Simulation summary

cyclo[CH(O)CH$_2$CH$_2$CHCHCH$_2$CH$_2$CH]* + * → cyclo[CCH(O)CH$_2$CH$_2$CHCHCH$_2$CH$_2$]* + H* over Rh(100) by harmonic transition-state theory on optB88-vdW//rev-vdW-DF2 (remark: the same calculation in rev-vdW-DF2 missed its lab check on barriers) => log10 of the rate constant of the forward reaction in s⁻¹ at 200 °C 12.8, log10 of the rate constant of the forward reaction in s⁻¹ at 300 °C 12.9, log10 of the rate constant of the forward reaction in s⁻¹ at 400 °C 12.9, log10 of the reverse rate coefficient in s⁻¹ per surface site at 300 °C, for unit coverages of the reacting species 6.2